orthorhombic BaAsF [Cmcm, No. 63] | PET-MAD-S 1.6 (machine-learned potential) | formation energy -2.6 eV/atom
Nb4SnC2P [P-6m2] | optB88-vdW | formation energy -0.7 eV/atom
tetragonal Mg5InSi [P4/mmm, No. 123] | PBEsol | formation energy -0.1 eV/atom
tetragonal AgGa3As2Te2 [P-4m2, No. 115] | LAK (remark: doubtful: it includes the strain energy of another functional's geometry) | formation energy -0.4 eV/atom
tetragonal Tl3H2F [I4/mmm, No. 139] | SevenNet-0 (machine-learned potential) | formation energy -0.2 eV/atom
hexagonal ZrPtAl [P6_3/mmc, No. 194] | PBEsol | formation energy -1.0 eV/atom
hexagonal Ca3NAs [P6_3/mmc, No. 194] | PET-MAD-S 1.6 (machine-learned potential) | formation energy -1.2 eV/atom
GaAl3As2PSb [Pm] | r2SCAN | formation energy -0.5 eV/atom
rhombohedral Cd2Fe3Si [R-3m, No. 166] | HSE06 | formation energy 0.0 eV/atom
rhombohedral CsGaS2 [R-3m, No. 166] | LDA | formation energy -0.9 eV/atom
hexagonal HfSi2 [P6_222, No. 180] | RPA@r2SCAN | formation energy -0.4 eV/atom
hexagonal BaAg2Sn3 [P6/mmm, No. 191] | PBEsol+SOC (remark: doubtful: it includes the strain energy of another functional's geometry) | formation energy -0.3 eV/atom